Crystal; Space group; Case; Theory; Density of states N(E) averaged over approximately EF ± 0.2 eV [states/eV per atom]
C2Ge2Si3Ta; P3m1; at 6 GPa; rVV10; 0.437